{"compound": "Hf4InC3", "space_group": "P6_3/mmc", "method": "LDA (VWN)", "electronic density of states near the Fermi level (within about 0.4 eV) [states/eV per atom]": 0.220}
{"compound": "NbSeS", "space_group": "P-3m1", "system": "P-3m1 order with 25% unlike pairs", "method": "r2SCAN+D3(BJ)", "electronic density of states near the Fermi level (within about 0.4 eV) [states/eV per atom]": 0.534}